{"formula": "scheelite-type zirconium germanate", "case": "(101)-oriented surface, 8.8 Å film", "xc": "r2SCAN", "electron affinity [eV]": 2.46}
{"formula": "TiTaMo4", "sg": "Cmmm", "case": "(010) surface, 14.3 Å film", "xc": "r²SCAN+SOC", "density of states within about 0.2 eV of the Fermi level [states/eV per atom]": 1.121}
{"formula": "BiAsS3", "sg": "Pnma", "case": "(010) surface, 3.8 Å film", "xc": "HSE06", "electron affinity [eV]": 3.13}
{"formula": "LuFrS₂", "sg": "#194", "xc": "PBEsol", "elastic Debye temperature [K]": 222.3}
{"formula": "CdHg3ZnTe5", "sg": "R3m", "case": "Se substituting for Te (site 4 of 5), 1 in 20", "xc": "PET-OMat-S (machine-learned potential)", "substitution energy [eV]": -0.07}
{"formula": "Pb3S2Se", "sg": "Immm", "xc": "SevenNet-0 (machine-learned potential)", "volume [Å³ per atom]": 28.1}
{"formula": "CuPt₂S₄", "sg": "#2", "case": "Te atom occupying a S lattice site (TeS) (next to 2 Cu and 2 Pt), 1 in 24", "xc": "r²SCAN+D3(BJ)+SOC", "remark": "doubtful: it includes the strain energy of another functional's geometry", "substitution energy [eV]": 0.75}
{"formula": "ZrCoNiZn", "sg": "F-43m", "xc": "OFR2", "density of states within about 0.2 eV of the Fermi level [states/eV per atom]": 0.842, "mean Fermi velocity [10⁵ m/s]": 3.082}
{"formula": "SrBa", "sg": "#164", "case": "(101̄0)-oriented surface, 14.7 Å film", "xc": "LDA", "density of states within about 0.2 eV of the Fermi level [states/eV per atom]": 1.821}
{"formula": "Cr₄Mo₃", "sg": "#139", "case": "(110)-oriented surface, 10.5 Å film", "xc": "LDA", "work function [eV]": 4.52}
{"formula": "Fe₇Ti", "sg": "#229", "case": "neutral Fe vacancy (VFe) (next to 6 Fe and 2 Ti), 32-atom cell, Ti-rich", "xc": "r²SCAN+rVV10", "remark": "doubtful: it includes the strain energy of another functional's geometry", "formation energy [eV]": 1.77}
{"formula": "YSeO₃F", "sg": "#11", "case": "(010)-oriented surface, 10.5 Å film", "xc": "HSE06", "theoretical band gap [eV]": 5.38}
{"formula": "Cs2SiF2Br2Cl2", "sg": "Fmmm", "xc": "PET-MAD-S 1.6 (machine-learned potential)", "volume [Å³ per atom]": 30.0}
{"formula": "Cu₂AgSr", "sg": "#160", "case": "(112̄0)-oriented surface, 8.6 Å film", "xc": "LDA", "density of states within about 0.2 eV of the Fermi level [states/eV per atom]": 0.430}
{"formula": "Ni₂Co₄Ru", "sg": "#107", "case": "(100)-oriented surface, 5.0 Å film", "xc": "PBEsol", "remark": "doubtful: the cells may differ in a second way, such as a distortion that only some of them made, so their differences needn't come from the stated change", "work function [eV]": 4.81}
{"formula": "In3Ga3STe5", "sg": "Cm", "xc": "LDA", "hole mass (harmonic mean over directions) [m_e]": 0.250}